Relaxed structures from a DFT study of the reaction SiHCl3* → SiHCl2* + Cl* on Si-terminated C54-TiSi2(111) precovered with 3.7 N(CH3)2 per nm²

They can include metastable forms and reference structures, such as a clean host or a free molecule. Learned potentials proposed many of the starting structures, and made any amorphous part.

A slab (C10H30N5Si48Ti24), relaxed in rev-vdW-DF2 with the first 30 atoms held:
117
Lattice="11.8869 0 0 -3.2621 11.4608 0 0 0 25" pbc="T T F"
Si 0.07 2.651 6
Si 6.014 2.651 6
Si 2.945 6.471 6
Si 8.889 6.471 6
Si -0.123 10.292 6
Si 5.82 10.292 6
Si 3.042 1.896 6.934
Si 8.986 1.896 6.934
Si -0.026 5.716 6.934
Si 5.917 5.716 6.934
Si 2.849 9.536 6.934
Si 8.792 9.536 6.934
Ti 5.072 0.384 7.256
Ti 11.016 0.384 7.256
Ti 2.004 4.204 7.256
Ti 7.947 4.204 7.256
Ti -1.065 8.024 7.256
Ti 4.879 8.024 7.256
Ti -0.968 3.448 8.19
Ti 4.975 3.448 8.19
Ti 1.907 7.269 8.19
Ti 7.85 7.269 8.19
Ti -1.162 11.089 8.19
Ti 4.782 11.089 8.19
Si 1.062 1.936 8.512
Si 7.005 1.936 8.512
Si 3.937 5.757 8.512
Si 9.88 5.757 8.512
Si 0.868 9.577 8.512
Si 6.812 9.577 8.512
Si 4 1.213 9.449
Si 6.856 5.023 9.446
Si 3.796 8.838 9.445
Si 9.928 1.201 9.453
Si 0.915 5.014 9.453
Si -2.151 8.849 9.454
Si 2.923 3.456 9.74
Si 8.865 3.458 9.723
Si -0.143 7.265 9.703
Si 5.798 7.279 9.741
Si 2.735 11.094 9.71
Si 8.662 11.099 9.735
Si -0.223 10.342 10.538
Si -0.051 2.726 10.57
Si 5.906 2.702 10.588
Si 2.839 6.543 10.56
Si 8.765 6.508 10.575
Si 5.7 10.365 10.563
Ti 1.995 1.176 11.126
Ti 7.938 1.197 11.136
Ti 4.864 5.002 11.12
Ti 1.803 8.826 11.095
Ti 7.729 8.805 11.113
Ti -1.077 5.03 11.151
Ti 4.986 0.414 11.873
Ti 7.817 4.192 11.902
Ti -1.163 8.028 11.868
Ti 10.912 0.391 12.002
Ti 1.921 4.194 12.006
Ti 4.774 8.027 12.001
Si -2.256 10.316 12.144
Si 3.996 2.699 12.195
Si 9.873 2.76 12.234
Si 6.842 6.51 12.203
Si 0.873 6.564 12.188
Si 3.738 10.396 12.207
Si 0.312 2.376 12.919
Si 3.185 6.186 12.912
Si 6.06 10.007 12.91
Si 0.058 10.213 12.898
Si 9.119 6.345 13.124
Si 6.268 2.483 13.193
N 1.159 3.436 14.121
N 3.948 7.31 14.109
N 6.916 11.054 14.117
H 2.317 8.669 14.221
H 8.59 0.984 14.33
H -0.425 4.836 14.311
H 8.374 9.536 14.444
H 2.621 1.927 14.466
H 5.452 5.871 14.524
H -0.68 7.463 14.665
C 9.382 0.522 14.932
H 4.782 0.707 14.868
N 6.298 2.165 14.922
C 0.361 4.377 14.923
N 9.33 6.52 14.866
C 3.091 8.236 14.868
C 2.136 2.758 14.997
C 4.916 6.686 15.03
C 7.893 10.364 14.984
H 10.034 1.319 15.331
H 2.918 3.473 15.31
H 7.91 3.464 15.252
H 1.015 5.175 15.316
H 3.704 9.061 15.274
H 8.676 11.074 15.304
H 7.501 5.641 15.38
C -1.454 7.278 15.429
H 5.651 7.438 15.362
C 5.457 1.193 15.589
H 2.602 7.711 15.711
C 7.175 2.879 15.825
H -0.114 3.857 15.778
H -1.784 8.262 15.819
H 5.655 11.451 15.785
H 1.634 2.359 15.899
C 8.339 6.162 15.857
H 4.399 6.274 15.919
H 7.39 9.958 15.883
H 6.065 0.398 16.068
H -0.987 6.726 16.268
H 4.842 1.665 16.382
H 7.943 7.06 16.376
H 7.728 2.178 16.482
H 6.614 3.571 16.486
H 8.769 5.496 16.632
